Calculated properties

When tetragonal Al2Ir2La (I4/mmm) is calculated with DFT-r2SCAN, the electronic density of states N(EF) with SO coupling is 0.49 per eV per atom and the SOC-corrected cohesive energy is 5.65 eV/atom.